Simulation summary

formula & space group & functional & DOS near EF (about ±0.4 eV) [states/eV per atom] \\
\hline
MoTa₃ & P4/nmm, No. 129 & DFT-HSE06 & 0.921 \\